Within B2GP-PLYP-D3(BJ)//ωB97X-D3(BJ), the fragmentation of an isolated InCl₂(OH₂) molecule into InCl₂⁻ and H₂O upon electron attachment (remark: not checked against measurements) is found to have a 0 K thermochemical limit for the reaction of -2.76 eV. Within HSE06-D3(BJ)//r²SCAN+rVV10, the reaction Sn(Me2amd)* + H(Me2amd)(g) → Sn(Me2amd)2* + H* (on O) (Me2amd = N,N'-dimethylacetamidinate) at a top Sn atom (originally bonded to 5 O) on bare rutile SnO2(110) (1.29 nm² cell) (remark: not checked against measurements; a state may be metastable; sensitive to the slab's thickness) is found to have an energy of reaction for ligand uptake of -0.48 eV.